[r2SCAN meta-GGA] Sc3Cu3Ga8 (Immm): average interband dielectric loss factor ε″ over the 800–2500 nm band = 38